DFT results

| Formula | Space group | Case | Theory | Remark | Result |
|---|---|---|---|---|---|
| indium gallium zinc oxide (InGaZnO4) | P2/m, #10 | Mg(Zn)–N(O) complex, ordered alloy phase | PBE0 | Mg_Zn–N_O(+5) has rearranged away from the named sites; Mg_Zn–N_O(+5) may not be converged; Mg_Zn–N_O(+4) has rearranged away from the named sites; Mg_Zn–N_O(+4) may not be converged | ε(4+/5+) − Ev 0.69 eV |
| Pu2TeI2 | R-3m, #166 | - | r2SCAN+rVV10 | - | saturation magnetisation μ_0M_s 0.76 T; spin polarization P at the Fermi energy 60 % |
| BaRuZn2Ga | P4/mmm | (001) surface, ending in half a plane of BaGa over RuZn2 | DFT-r2SCAN | - | surface energy per unit area 1.20 J/m^2 |
| spinel magnesium thioindate | - | Sn(In) | DD-RSH-CAM | - | ε(0/+) − Ev 2.50 eV; Ec − ε(0/+) 0.82 eV; ε(-/0) − Ev 2.55 eV; Ec − ε(-/0) 0.78 eV |
| strontium bismuth niobium oxide (SrBi2Nb2O9) | Cmc21, #36 | F(O), site 4a: 0 0.3 0.46 | r2SCAN with HSE06 band edges | further charges may be stable | N_unpaired (q = +1) 0.00; N_unpaired (q = 0) 1 |
| SnAlRu2 | Fm-3m, #225 | (111) face, half a plane of Sn termination above Ru | DFT-r2SCAN | - | displacement of surface tin atoms away from the middle of the slab -0.01 Å |
| InZnGeAs3 | Cm, #8 | In(Zn), at the defect's most favorable μ limit | r2SCAN+rVV10 with HSE06 band edges | further charges may be stable | E_form (EF at midgap) 0.07 eV |
| barium diselenide (BaSe2) | C2/c, #15 | neutral Vac(Se), Se-rich growth conditions | r2SCAN+rVV10 | - | E_form 0.97 eV |